We ran RPBE//rev-vdW-DF2 on SiH3 adsorbed on Ru(10-15) precovered with 5.9 Si per nm² (1.35 nm² cell) (remark: the same calculation in rev-vdW-DF2 missed its lab check on clean surfaces) and found that its formation energy relative to SiH4(g) and H2(g) is -1.74 eV.

When a complex of substitutional zinc on the aluminum site and a vacancy on the aluminum sublattice in AlN (net spin moment: 2 μB for charge -2, 1 μB for charge -3, metastable defect configuration for charge -3) is calculated with DD-r²SCAN (remark: the pair isn't bound at some charges; such values missed their lab check), the vertical emission energy for radiative electron capture at charge state -2 is 2.27 eV, the vertical photoionisation energy for electron release from charge state -3 is 3.91 eV, the vertical photoluminescence energy for hole capture at charge -3 is 2.73 eV and the vertical photoionization energy for hole emission from charge state -2 is 4.38 eV.

We ran r²SCAN+rVV10//rev-vdW-DF2 on HI adsorbed on Rh(111) precovered with 9.9 CO per nm² (1.01 nm² cell) (remark: the same calculation in rev-vdW-DF2 missed its lab check on clean surfaces; the layer rearranges into a higher form than its reference, and a lower one may exist; the slab's lower magnetic state isn't used) and found that its surface binding energy of the adsorbate, Eb (negative if bound) is -0.75 eV.

When the reaction Al(CH3)2Cl* → Al(CH3)Cl* + CH3* on Al-terminated θ-CuAl2(001) precovered with 2.2 hfac per nm² (1.83 nm² cell, hfac: hexafluoroacetylacetonate) is calculated with optB88-vdW//rev-vdW-DF2 (remark: the same calculation in rev-vdW-DF2 missed its lab check on clean surfaces' barriers; the layer rearranges into a lower form than its reference; the layer has a lower arrangement that the search missed; counts from the reactant's rearranged layer; the top may be too high, as its layer is in a higher form than the reactant's; the search may have missed a lower arrangement of the layer), the forward barrier Ea,fwd, referenced to the adsorbed reactant is 0.61 eV.

When a complex of substitutional hafnium on the yttrium site and substitutional nitrogen on the oxygen site in cubic O3Y2 (space group Ia-3) (most stable geometry for each charge state) is calculated with DFT (r2SCAN) (remark: the supercell may bias an open shell's anisotropy; unreliable, as a carrier is only weakly bound; not checked against measurements), the minimum dE_f/dε over defect orientations for biaxial tensile strain in the (001) plane, q = -1, EF at the VBM is 18 meV/%, the (dE_f/dε_∥)_max over orientations, (001) biaxial strain, tension positive, q = -1, EF = E_VBM is 30 meV/%, the minimum ∂E_form/∂ε over orientations, uniaxial tension along [110] with lateral relaxation, charge state -1, Fermi level at Ev is -7 meV/% and the strain coefficient of the formation energy (tension positive) for uniaxial loading along [110] with free lateral relaxation, most positive over orientations, charge -1, Fermi level at EV is 30 meV/%.

We ran DFT (r2SCAN) on Ta_i diffusion in α-Al2O3 (space group R-3c) (path: the lowest for long-range travel along one line, charge +2) (remark: a rival form or path lies close; the supercell may bias an open shell's anisotropy; not checked against measurements) and found that its slope of migration energy vs. tensile biaxial strain in the (001) plane is -13 meV/%, its min. dE_m/dε over orientations (uniaxial stress ∥ [100], tensile ε > 0) is -35 meV/% and its largest (most positive) strain coefficient of the migration energy among orientations, under uniaxial tension along [100] is 15 meV/%.

We ran HSE06 ΔSCF on r²SCAN+rVV10 geometries on a surface Zn atom (bonded to 4 O, and to N of the adsorbate; 1.1 Å below the adsorbate-free surface's top heavy atom) beside the adsorbed product of the step O-H* + Sn(iPr)(NMe2)3 → O-Sn(iPr)(NMe2)2* + HNMe2 on (0001)-oriented wurtzite-phase ZnO, surface-hydroxylated to 5.6 bridging OH groups/nm² (adsorption density 0.92 nm⁻²) (remark: its lab check passed, but had no case like this; the slab has an unscreened polarization field; the slab's own field lowers the top's lines by roughly 0.2 eV against the substrate's; the product may have lower forms) and found that its Zn 2p3/2 CLS relative to the substrate component is -0.06 eV.

When a Ga atom (bonded to 4 O; to 5 O without the defect; 1.99 Å from the defect) at an O vacancy (charge +2; the missing O was bonded to 1 In, 1 Ga and 2 Zn; nearest metals Ga at 2.0 Å, Zn at 2.1 Å, Zn at 2.5 Å, In at 2.7 Å and Ga at 3.5 Å) in amorphous In-Ga-Zn oxide (In:Ga:Zn = 1:3:2) is calculated with DFT (r2SCAN) (remark: such values missed their lab check; a learned potential made the glass; includes a lasting rearrangement of the glass), the ⁷¹Ga NMR quadrupolar coupling parameter C_Q is -17.4 MHz and the EFG tensor asymmetry is 0.42.

When an O atom (bonded to 4 Al at 1.77 to 2.15 Å; 4.8 Å from the defect's centre; 5.0 Å into the amorphous Al2O3 from the interface) at an O vacancy (charge +2; 0.8 Å into the amorphous Al2O3 from the interface) in a stack of Al2O3 on cation-terminated In0.5Ga0.5As(001) is calculated with HSE06 ΔSCF (remark: atoms' shifts narrowly missed their lab check; one small model of the interface; the alloy is an ordered stand-in; atoms move off their sites), the ΔEB(O 1s) relative to the same atom in the defect-free system is 1.33 eV.

We ran LAK on r²SCAN geometries on anatase TiO2 (I41/amd) with Si at 1.56% of the Ti positions and a dopant density of 4.6 × 10²⁰ /cm³ (neutral dopants arranged periodically, fixed undoped r2SCAN cell, without spin-orbit interaction) (remark: not checked against measurements) and found that its electron–dopant coupling strength (RMS matrix element × cell volume, Δk = 0.66 Å⁻¹, 0.12 eV from the CB edge) is 36 eV Å³.

When Co_Hf in free-standing monolayer 1T-HfSe2 is calculated with hybrid DFT (HSE06), the maximum stable defect charge q_max is 0.00 e and the smallest stable q (signed) is -2 e.

We ran CCSD(T)//ωB97X-D3(BJ) on the gas-phase protolysis Sc(CH3O)2Br + CH3OH → Sc(CH3O)3 + HBr (remark: the same calculation in ωB97M-V missed its lab check on transition metals' reaction enthalpies) and found that its enthalpy of reaction at 298 K is 47.0 kJ mol⁻¹.

When a bilayer of H-MoSTe (S-Mo-Te from the bottom) on H-MoSTe (Te-Mo-S from the bottom) sliding from AbA BaB to AbA CbC stacking (sites lettered from the bottom, anions in capitals) is calculated with DFT-LDA (remark: not checked against measurements; rough, as the gap is nearly or fully closed; the LDA lacks long-range dispersion), the interlayer binding energy (in AbA CbC stacking) is 14.33 meV/Å².

When calcium interstitial in amorphous ZrO2 (EF = E_CBM − Eg/2) is calculated with DD-PBE0 on r²SCAN geometries (remark: not checked against measurements; a learned potential made the glass), the q of the most stable charge state is 2 e.

When the gas-phase protolysis Al(N(CH3)2)3 + CH3SH → Al(N(CH3)2)2(CH3S) + HN(CH3)2 is calculated with transition-state theory with Eckart tunneling on PW6B95-D3(BJ)//ωB97X-D3(BJ) (remark: the same calculation in ωB97M-V missed its lab check on rates; overstated, as the saddle lies below the reactants), the log10 of the high-pressure-limit rate constant (cm³ molecule⁻¹ s⁻¹) at 100 °C is -12.4, the log10 of the high-pressure-limit rate constant (cm³ molecule⁻¹ s⁻¹) at 200 °C is -12.8, the log10 of the high-pressure-limit rate constant (cm³ molecule⁻¹ s⁻¹) at 300 °C is -13.0 and the log10 of the high-pressure-limit rate constant (cm³ molecule⁻¹ s⁻¹) at 400 °C is -13.2.

We ran optB88-vdW//rev-vdW-DF2 on the reaction Al(CH3)2BrCl* → Al(CH3)2Br* + Cl* on Al-terminated D023-ZrAl3(110) (remark: the same calculation in rev-vdW-DF2 missed its lab check) and found that its forward barrier Ea,fwd, referenced to the adsorbed reactant is 0.49 eV.

We ran optB88-vdW//rev-vdW-DF2 on the reaction Cu(CH3N(CH3)CH2C(CH3)O)(dmap)* → Cu(dmap)* + CH3N(CH3)CH2C(CH3)O* on Al/Cu-terminated η2-CuAl(001) (axes b < c < a) (dmap: 1-dimethylamino-2-propoxide) (remark: this method puts whole depositions too far uphill) and found that its reaction energy with each species adsorbed separately is -1.13 eV.

When the etch step (*Ge)2(*GeCl)SiCl + Cl(g) → (*Ge)(*GeCl)SiCl2 + *Ge• (Cl• breaking the Si-Ge back bond, from the Si side; Ge in place of three of the site's Si neighbours) on Si(100)-(2×1):Cl with one Cl on each dimer atom (1.18 nm² slab cell) is calculated with r²SCAN+rVV10 (remark: not checked against measurements; its electronic state is in doubt; without the halogen atom's spin-orbit coupling), the reaction energy relative to the separated reactants is -1.60 eV.

When the reaction CH3F* → CH3* + F* on Si-terminated ZrSi2(021) (axes c < a < b) is calculated with RPBE//rev-vdW-DF2 (remark: a structure isn't fully relaxed), the TS energy vs. gas-phase reactant is 0.95 eV.

We ran hybrid DFT (HSE06) on a complex of substitutional magnesium on the hafnium site and substitutional titanium on the hafnium site in HfO4Zr (space group Pc) (polar orthorhombic phase, Hf and Zr in alternate (001) planes, charge -1, spin 1/2, about C1 symmetry, nucleus: Zr with 7 O at 2.03 to 2.29 Å, 2.29 Å from the atom with the most spin) (remark: this charge is never the stable one) and found that its CQ(⁹¹Zr) is -43.2 MHz, its asymmetry parameter of the electric-field-gradient (EFG) tensor is 0.74, its integrated spin magnetization in the atom's Voronoi volume is -0.010 electrons, its PAW-sphere s spin population of the atom is -0.002 electrons and its d-projected spin magnetization within the atom's PAW sphere is -0.008 electrons.

When the reaction Si-O + H2 → Si-H + H-O of one molecule with one Si-O bond in amorphous Hf2Si2O5N2 (at one 1.59 Å bond picked as typical, with the attacked Si bonded to 2 O and 2 N, and the leaving O to 1 Si and 1 Hf at an angle of 171° to the bond) is calculated with r²SCAN+rVV10 (remark: this method missed its lab check on reaction energies; a learned potential made the glass; the search is unsure in glasses with a metal; the attacked bond doesn't fully break), the overall reaction energy from the free gas molecule and guest-free glass to the product (negative if downhill) is 1.27 eV.

We ran HSE06 on r²SCAN geometries on 3C-SiC (F-43m) with Pb on 6.25% of the C sites (3.0×10²¹ cm⁻³) (periodic array of neutral dopants, at the undoped r2SCAN lattice, no spin-orbit coupling) (remark: not checked against measurements; the doped cell is a semimetal; the valence band edge is ill-defined) and found that its shift caused by doping in the lowest of the levels split from the top of the valence band is -0.632 eV, its spectral weight w of the lowest-lying state split from the VB edge is 61 %, its ΔE on doping of the 2nd-lowest split VBM level is 1.473 eV and its spectral weight of the second-lowest VBM-derived level is 31 %.

When Pd migration by the vacancy mechanism in ScAl (space group Pm-3m) (on Sc's site, paired with a vacancy of Sc) is calculated with PBEsol on r²SCAN geometries (remark: not checked against measurements; the whole cell distorts, so it may depend on the cell's size; an upper bound; activation energies built on it missed their lab check), the barrier to long-range 3D migration is 1.60 eV and the highest saddle-point energy for solute jumps, relative to the most stable solute–vacancy pair is 1.54 eV.

We ran DFT (r2SCAN) on cubic zinc-blende ZnO with 25% of the cations substituted by Na and 25% by Al (0 GPa, Zn24Na12Al12O48 quasirandom supercell, single configuration) (remark: not checked against measurements) and found that its energy difference from the wurtzite phase, E − E_wurtzite is 31.9 meV per formula unit.